Within HSE06, NaRuO₄ [I4₁/a] is found to have a net magnetization of 0.00 μB per atom.
Mg₂₂SnTe₂₄ [Pmm2] was studied in r²SCAN, where its mass density equals 3.84 g/cm³, its ΔE vs. competing phases equals 20 meV atom⁻¹ and its E_coh per atom equals 3.01 eV atom⁻¹.
The (001) surface of Ag5Al3F14 [P4/mnc] (slab: large) was studied in the study of adsorption in HSE06+D4 (starting from r2SCAN+D4's structures), where its HSE06-D4 adsorption energy of CO equals -0.83 eV.
Within r2SCAN+D4, Pr₇O₈Te₂ [P4̄m2] is found to have a mass density of 6.34 g/cm³, a ΔE vs. competing phases of 66 meV atom⁻¹ and a N(E_F) of 0.07 per eV per atom.
MoC [I4₁md] was studied in LDA, where its G equals 267 GPa and its Young's modulus E equals 653 GPa.
The (0001) surface of Ag₁₀Hg₃In₃ [P3̄m1] was studied in RPBE (remark: relaxed again to a volume 9% larger than its try's), where its RPBE-calculated sulfur adsorption energy ΔE_S* equals 0.36 eV.
Within r²SCAN, the (001) surface of CaY₆TcSi₈O₂₈ [P1] (remark: may be polar) is found to have an E_surf of 1.14 J/m².
Within r2SCAN+rVV10, PbLa₂Sb₂Te₃ [P4/nmm] is found to have a heat of formation of -1.23 eV atom⁻¹.
LiLu₂AgO₄ [P3̄m1] was studied in r2SCAN+rVV10, where its electron effective mass m* equals 1.12 m0.
Within r²SCAN, MgIn₂GeN₄ [I4̄2m] is found to have a heat of formation of -0.38 eV atom⁻¹.
Within r²SCAN, ordered Hf₀.₂₅Zr₀.₇₅FeGe₀.₅Si₀.₅ [Pmm2] is found to have a net magnetization of 0.82 μB per atom.
Within r²SCAN, Zr₃₂Au₁₄C₁₆PS [P2₁/m] is found to have a mean atomic volume of 16.8 A^3/atom.